Simulation summary

1. Ag2InGaSSe3 (P1): PET-OMAD-S (machine-learned potential) VRH shear modulus G 15.76 GPa, Hill-averaged Young's modulus 43.00 GPa, frequency of the highest optical mode at Γ in the computed cell 316.0 cm^-1, ΔE_mix vs. C2 Ag2In2SSe3 and C2 Ag2Ga2SSe3 0.361 meV atom⁻¹, Hill-averaged Poisson ratio 0.364, longitudinal acoustic velocity (polycrystalline average) 3.631 km s⁻¹
2. Ru3CuAl4 (P4/mmm): PET-OMAD-S (machine-learned potential) VRH shear modulus G 92.93 GPa, Hill-averaged Young's modulus 237.9 GPa, C11 325.1 GPa, C12 84.47 GPa, C13 133.8 GPa, C33 269.4 GPa
3. Ag5AuO4 (C2/m): SevenNet-l3i5 (machine-learned potential) (remark: doubtful: it relaxed to a cell whose proportions differ from the given one's by over 8%) VRH shear modulus G 5.30 GPa, Hill-averaged Young's modulus 15.14 GPa, frequency of the highest optical mode at Γ in the computed cell 510.2 cm^-1, ΔE_mix vs. R-3m Au3O2 and R-3m Ag3O2 -8.329 meV atom⁻¹, Hill-averaged Poisson ratio 0.427, longitudinal acoustic velocity (polycrystalline average) 2.388 km s⁻¹
4. TaIrPtNi (I-4m2): PET-OMat-S (machine-learned potential) VRH shear modulus G 110.2 GPa, Hill-averaged Young's modulus 289.5 GPa, C11 341.6 GPa, C12 205.3 GPa, C13 215.1 GPa, C33 378.8 GPa
5. Li2SrCaAs2 (P-3m1): PET-MAD-S 1.6 (machine-learned potential) VRH shear modulus G 36.46 GPa, Hill-averaged Young's modulus 85.67 GPa, C11 104.2 GPa, C12 19.86 GPa, C13 22.16 GPa, C33 66.09 GPa
6. Sc2B3N5 (Imm2): PBEsol VRH shear modulus G 129.5 GPa, Hill-averaged Young's modulus 333.3 GPa, Hill-averaged Poisson ratio 0.287, longitudinal acoustic velocity (polycrystalline average) 10.50 km s⁻¹, shear sound speed (polycrystalline) 5.743 km s⁻¹, elastic Debye temperature θD 948.0 K
7. PdPtAgAl (I4/mmm): SevenNet-0 (machine-learned potential) VRH shear modulus G 31.68 GPa, Hill-averaged Young's modulus 89.19 GPa, C11 195.8 GPa, C12 120.7 GPa, C13 162.5 GPa, C33 198.4 GPa
8. KAuCdS2 (P2/c): MACE-MPA-0 (machine-learned potential) (remark: doubtful: it relaxed to a cell whose proportions differ from the given one's by over 8%) VRH shear modulus G 5.81 GPa, Hill-averaged Young's modulus 15.71 GPa, Hill-averaged Poisson ratio 0.353, longitudinal acoustic velocity (polycrystalline average) 2.284 km s⁻¹, shear sound speed (polycrystalline) 1.089 km s⁻¹, elastic Debye temperature θD 120.1 K
9. Mg2HgZnSeTe3 (Cm): PET-OMat-S (machine-learned potential) VRH shear modulus G 14.14 GPa, Hill-averaged Young's modulus 37.56 GPa, frequency of the highest optical mode at Γ in the computed cell 275.6 cm^-1, ΔE_mix vs. Cm Mg3ZnSeTe3 and Cm Hg3ZnSeTe3 16.82 meV atom⁻¹, Hill-averaged Poisson ratio 0.329, longitudinal acoustic velocity (polycrystalline average) 3.323 km s⁻¹
10. LaNaOSe (P4/nmm): PBEsol VRH shear modulus G 31.84 GPa, Hill-averaged Young's modulus 80.96 GPa, C11 118.9 GPa, C12 33.95 GPa, C13 36.04 GPa
11. MgRuPd2 (P4/mmm): PET-OMat-S (machine-learned potential) VRH shear modulus G 47.73 GPa, Hill-averaged Young's modulus 128.8 GPa, C11 175.5 GPa, C12 123.7 GPa, C13 125.9 GPa, C33 178.9 GPa
12. Ru2Co2Ni (P2/m): r2SCAN (remark: doubtful) VRH shear modulus G 113.6 GPa, Hill-averaged Young's modulus 294.6 GPa, frequency of the highest optical mode at Γ in the computed cell 279.5 cm^-1, ΔE_mix vs. R-3m Ru2Co3 and R-3m Ru2Ni3 -5.737 meV atom⁻¹, Hill-averaged Poisson ratio 0.297, longitudinal acoustic velocity (polycrystalline average) 6.161 km s⁻¹
13. Mg3Y3CuSi2 (P-62m): PET-OMat-S (machine-learned potential) VRH shear modulus G 49.49 GPa, Hill-averaged Young's modulus 120.0 GPa, C11 128.6 GPa, C12 26.44 GPa, C13 51.66 GPa, C33 108.2 GPa
14. LaTi2InC (P4/mmm): PET-OMat-S (machine-learned potential) VRH shear modulus G 51.08 GPa, Hill-averaged Young's modulus 130.1 GPa, C11 189.6 GPa, C12 96.41 GPa, C13 26.97 GPa, C33 188.3 GPa
15. Sc4AlIn3O12 (P-1): SevenNet-0+D3(BJ) (machine-learned potential) VRH shear modulus G 67.99 GPa, Hill-averaged Young's modulus 178.5 GPa, frequency of the highest optical mode at Γ in the computed cell 664.0 cm^-1, Hill-averaged Poisson ratio 0.313, longitudinal acoustic velocity (polycrystalline average) 6.790 km s⁻¹, shear sound speed (polycrystalline) 3.544 km s⁻¹
16. VRuAgZn (F-43m): MACE-MPA-0 (machine-learned potential) (remark: doubtful: the cell is unstable against strain in DFT) VRH shear modulus G 19.63 GPa, Hill-averaged Young's modulus 56.46 GPa, C11 167.1 GPa, C12 145.6 GPa, C44 29.34 GPa, Hill-averaged Poisson ratio 0.438
17. Cd2Zn2Se3Te (R3m): Stillinger-Weber (force field) VRH shear modulus G 30.95 GPa, Hill-averaged Young's modulus 79.54 GPa, C11 105.8 GPa, C12 41.96 GPa, C13 37.50 GPa, C33 109.8 GPa
18. Hf4Zr2TiCrN4 (Imm2): PET-OMat-S (machine-learned potential) VRH shear modulus G 93.13 GPa, Hill-averaged Young's modulus 239.5 GPa, frequency of the highest optical mode at Γ in the computed cell 568.8 cm^-1, Hill-averaged Poisson ratio 0.286, longitudinal acoustic velocity (polycrystalline average) 5.571 km s⁻¹, shear sound speed (polycrystalline) 3.052 km s⁻¹
19. Cs2SnCl4Br2 (I4/mmm): PET-MAD-S 1.6 (machine-learned potential) VRH shear modulus G 6.17 GPa, Hill-averaged Young's modulus 15.70 GPa, C11 20.70 GPa, C12 5.25 GPa, C13 9.05 GPa, C33 15.82 GPa
20. double perovskite Ba2MgTeO6: MACE-MPA-0+D3(BJ) (machine-learned potential) VRH shear modulus G 70.32 GPa, Hill-averaged Young's modulus 174.9 GPa, Hill-averaged Poisson ratio 0.244, longitudinal acoustic velocity (polycrystalline average) 5.721 km s⁻¹, shear sound speed (polycrystalline) 3.329 km s⁻¹, elastic Debye temperature θD 459.8 K
21. Ba2Ag2SO3 (Fmmm): MACE-MPA-0 (machine-learned potential) VRH shear modulus G 29.53 GPa, Hill-averaged Young's modulus 77.25 GPa, frequency of the highest optical mode at Γ in the computed cell 482.6 cm^-1, Hill-averaged Poisson ratio 0.308, longitudinal acoustic velocity (polycrystalline average) 4.239 km s⁻¹, shear sound speed (polycrystalline) 2.233 km s⁻¹
22. MgPbSn4S6 (P2/m): MACE-MPA-0 (machine-learned potential) VRH shear modulus G 22.09 GPa, Hill-averaged Young's modulus 57.88 GPa, frequency of the highest optical mode at Γ in the computed cell 256.4 cm^-1, Hill-averaged Poisson ratio 0.310, longitudinal acoustic velocity (polycrystalline average) 3.973 km s⁻¹, shear sound speed (polycrystalline) 2.084 km s⁻¹
23. Sc2Ru3Ir (R-3m): SevenNet-l3i5 (machine-learned potential) VRH shear modulus G 40.76 GPa, Hill-averaged Young's modulus 114.2 GPa, C11 262.7 GPa, C12 158.8 GPa, C13 150.0 GPa, C33 276.7 GPa
24. K2TlCl3 (Immm): SevenNet-0 (machine-learned potential) VRH shear modulus G 6.72 GPa, Hill-averaged Young's modulus 17.70 GPa, Hill-averaged Poisson ratio 0.316, longitudinal acoustic velocity (polycrystalline average) 2.771 km s⁻¹, shear sound speed (polycrystalline) 1.436 km s⁻¹, elastic Debye temperature θD 149.2 K